First-principles data

[r2SCAN] La2PdGa7 (space group #99), (001) face, outermost layer half a layer of La, subsurface Ga: vacuum work function = 2.85 eV
[r2SCAN] ordered SnTa0.5Nb0.5S2 (space group #187), (10-11) face, outermost layer Ta, subsurface S: vacuum work function = 4.17 eV
[r2SCAN] YB12 (space group #225), (110) face, outermost layer YB2, subsurface 5 B: vacuum work function = 3.42 eV [lab value: YB12 (Fm-3m): work function 4.59 eV (298 K)]
[r2SCAN] Mg3V2Al18 (space group #227), (111) face, outermost layer Mg, subsurface 3 Al: vacuum work function = 4.22 eV